Computed values

Formula & System & Method & Work function [eV] \\
\hline
tetragonal Ni3Ta (112) surface & spin-unpolarized & r2SCAN & 4.93 \\